Q: What does r2SCAN with HSE06 band edges give for Ru on Zr's site in Pb2ZrTiO6 in R3m (remark: such peaks were too low in GaN)?
A: The emission peak if radiative (electron capture at charge +1) is 1.44 eV.

Q: What does rev-vdW-DF2 on r2SCAN+rVV10 geometries give for the reaction Si-O + CH3OH → Si-OCH3 + H-O of one molecule with one Si-O bond in OSG network (SiCOH) of composition Si30C10O55H30 with a third as many CH3 groups as silicon atoms (breaking one 1.63 Å bond, chosen for its low saddle-point energy, between an attacked Si with 4 O ligands and a leaving O linking 2 Si at an angle of 126°) (remark: the same calculation in r2SCAN+rVV10 missed its lab check on reaction energies; the glass is a bond-switching model)?
A: The reaction energy (from the free gas and the empty glass, negative if favourable) is -0.24 eV.

Q: What does r2SCAN meta-GGA give for an O atom (bonded to 2 In, 1 Ga and 1 Zn; 3.07 Å from the defect) at an O vacancy holding one H (charge +1; as H on metal; the missing O was bonded to 2 In and 2 Zn; nearest metals Zn at 2.0 Å, In at 2.3 Å, In at 2.3 Å, Zn at 3.0 Å and Zn at 3.1 Å) in amorphous mixed oxide of indium, gallium and zinc in the atomic proportions 2:1:3 (remark: not checked against measurements; a learned potential made the glass; without the cell's charged background, about 0.2 eV higher per unit of positive charge; with the core hole its sign may differ)?
A: The initial-state O 1s binding-energy shift (relative to its element's mean in the defect-free film) is 0.27 eV and the initial-state O 1s binding-energy shift (relative to the same atom without the defect) is 0.19 eV.

Q: What does HSE06 hybrid DFT give for sulfur at the oxygen position (S_O) in wurtzite ZnO in P6_3mc, No. 186 (total spin moment of 0 μB in the +2 charge state and 1 μB in the +1 charge state) (remark: one charge is never the lowest (negative U); one vibration describes it poorly; such values missed their lab check)?
A: The effective phonon energy (charge +2, along the +2/+1 configuration coordinate) is 51 meV and the effective phonon energy (charge +1, along the +2/+1 configuration coordinate) is 32 meV.

Task: estimate the r2SCAN meta-GGA result for Cr_i diffusion in cubic GaAs (path: the lowest for long-range travel, charge +1) (remark: this method missed its lab check).
Answer: migration barrier at a hydrostatic volume change of -1.5% 0.496 eV, migration barrier at a hydrostatic volume change of +1.5% 0.421 eV, migration barrier at -2% biaxial strain in the (001) plane in the most favourable orientation 0.517 eV, migration barrier at +2% biaxial strain in the (001) plane in the most favourable orientation 0.403 eV, migration barrier at -1% strain under uniaxial stress along [110] in the most favourable orientation 0.461 eV and migration barrier at +1% strain under uniaxial stress along [110] in the most favourable orientation 0.435 eV

Q: What does RPBE give for CoSi2 in Fm-3m, No. 225 (C1 fluorite lattice, fully relaxed shear along [1-10] on the (111) plane)?
A: The true shear stress (at 1.4% shear strain) is 0.71 GPa, the true shear stress (at 3.5% shear strain) is 1.75 GPa, the true shear stress (at 7% shear strain) is 3.41 GPa and the true shear stress (at 10.5% shear strain) is 4.82 GPa.

Task: estimate the B3LYP-D4/C-PCM result for the second transition state for Si–N bond cleavage in SiF3-NHCH3 (SiCN cluster model) by H3PO4 in aqueous solution (3 further explicit waters, etchant at 1 mol/L, associative path; at this point: 2 H transfers).
Answer: Si-N distance (bond to the leaving group) 1.736 Å and magnitude of the imaginary frequency 521 cm-1

Q: What does rev-vdW-DF2//r2SCAN+rVV10 give for the reaction Zr(NMe2)4* → Zr vacancy + Zr(NMe2)4(g) at a top Zr atom (originally bonded to 6 F) on β-ZrF4 (-111) surface (1.80 nm² supercell) (remark: not checked against measurements; a state may be metastable)?
A: The desorption energy of the etch product is 2.25 eV.

Task: estimate the r2SCAN meta-GGA result for the bound P–vacancy pair, with the vacancy on the Al site, in NbAl3 in I4/mmm, No. 139 (minimum-energy V_Al site, P neighbors: 8 Al + 4 Nb, incl. E_f(V_Al), μ_P from P2(g), μ_Al from elemental Al) (remark: not checked against measurements).
Answer: solution energy (without zero-point energy) -0.21 eV and solution energy (with zero-point energy) -0.19 eV

Task: estimate the optB88-vdW//rev-vdW-DF2 result for Al(CH3CH(CH2)CH3)2(Me-amd) adsorbed on Al-terminated NiAl(100) (Me-amd: N,N'-dimethylacetamidinate) (remark: the same calculation in rev-vdW-DF2 missed its lab check; some starts fell apart, so it may be short-lived).
Answer: adsorption energy (negative if bound) -3.22 eV and formation energy (against Al(s), CH4(g), NH3(g) and H2(g)) 4.87 eV

Q: What does DFT (PBEsol) give for Ru at the Σ5 (210)/[001] symmetric tilt GB in body-centred cubic W (solute coverage of one atom per 0.90 nm²) (remark: only its sign in r2SCAN was checked against measurements)?
A: The Rice-Wang change in the work of separation per solute atom (negative if embrittling) (solute at its most stable site on either fracture surface) is -0.23 eV.

Task: estimate the PBEsol (partly with r2SCAN force constants) + T-matrix and Boltzmann transport result for interstitial nickel (Ni_i) in bixbyite In2O3 in Ia-3, No. 206 (charge state +4, free-carrier scattering neglected, defect concentration 1 × 10²⁰ cm⁻³) (remark: the same calculation in r2SCAN missed its lab check on dopants that give free carriers; the defect's scattering is probably a little low).
Answer: lattice thermal conductivity at 300 K (with only the defect's force-constant change, as if it had no mass) 7.45 W/(m K)

Q: What does rev-vdW-DF2//r2SCAN+rVV10 give for the etch step (*Ge)(*GeH)Ge(OH)2 + H2O(g) + NH3(g) → (*Ge)Ge(OH)3 + *GeH2 + NH3(g) (H2O breaking the Ge-Ge chain bond, with NH3 as the proton's relay; once the site has reacted with 1 H2O) on hydrogen-terminated germanium (110) with one Ge-H bond per top-layer atom (cell area 1.36 nm²) (remark: r2SCAN+rVV10 missed its lab check on barriers)?
A: The activation barrier (from the adsorbed state) is 1.58 eV, the transition-state energy (relative to the separated reactants) is 0.62 eV and the reverse barrier (from the adsorbed products) is 0.28 eV.

Task: estimate the r2SCAN meta-GGA result for the 12 non-hydroxyl O atoms (those within 4 Å of the defect) at interstitial H (charge -1; as a hydroxyl; nearest metals Ga at 2.4 Å, Zn at 2.6 Å, In at 3.0 Å, Ga at 3.1 Å and Ga at 3.5 Å) in amorphous mixed oxide of indium, gallium and zinc in the atomic proportions 1:2:1 (remark: not checked against measurements; a learned potential made the glass; it may ionize in a larger cell; metals trap two of the electrons, and in HSE06 such forms are almost never as stable as charge +1; without the cell's charged background, about 0.2 eV higher per unit of positive charge).
Answer: mean initial-state O 1s binding-energy shift (relative to the same atoms without the defect) -0.16 eV

Task: estimate the PBE0-D3(BJ)//ωB97X-D3(BJ) result for the product adduct in the gas-phase ligand-exchange reaction of TiF4 with Ga(CH3)3 to give Ti(CH3)F3 and Ga(CH3)2F (singlet spin state) (remark: not checked against measurements).
Answer: enthalpy at 298 K relative to the separated reactants -42.9 kJ/mol

Task: estimate the r2SCAN+rVV10 result for the reaction O-H* + (O)2Ti(OiPr)2* → (O)3Ti(OiPr)* + iPrOH (later ligand exchange; following O-H* + Ti(OiPr)4 → O-Ti(OiPr)3* + iPrOH and then O-H* + O-Ti(OiPr)3* → (O)2Ti(OiPr)2* + iPrOH; the grafted Ti is bonded to two O and one OH of the surface) on α-Al2O3(0001) bearing 15.3 bridging OH per nm² (hydroxylated) (cell area 1.37 nm²).
Answer: zero-point correction to the activation barrier (from the start of the path) -0.10 eV and zero-point correction to the reaction energy (to the separated products) -0.04 eV